Computed values

tetragonal-phase (P4mm) PbTiO3 (001) capacitor with a SrO-ended SrRuO3(001) lower electrode and an Ag(001) upper electrode, shorted, slab of 17 cation planes, TiO2-terminated, cubic perovskite SrRuO3 and fcc Ag strained to fit the film, sharp single-domain model, P directed toward the bottom interface | PBEsol on r2SCAN+rVV10 geometries (remark: not checked against measurements; the top electrode is strained by up to 5.0%; sensitive to the k-mesh; carriers spilled into the film in r2SCAN+rVV10, so barriers and fields reflect a pinned band edge, not the interface) | through-thickness electric field in the film (positive along P, negative against it) -3.5 MV/cm